Formula	Space group	Theory	Atomic volume [Å^3/atom]
BaPtO3	Cmcm, #63	HSE06	13.5